DFT results

With MS-PBEl, we obtain for LaBiFe$_2$O$_6$ in R32 (remark: doubtful: the cell and its end members may not have kept one structure) a ΔE$_{mix}$ vs. R$\bar{3}$c LaFeO$_3$ and R$\bar{3}$c BiFeO$_3$ of -1.582 meV atom⁻¹.